DFT results

[r2SCAN] AlN (P63mc), ordered alloy formed by replacing 1 out of every 8 Al atoms with In, wurtzite, charge-neutral Al7InN8 supercell, space group P3m1, uniaxial tension along [0001], other stress components relaxed: stored elastic energy at 14% elongation = 202.2 meV per atom, stored elastic energy at 15% elongation = 227.7 meV per atom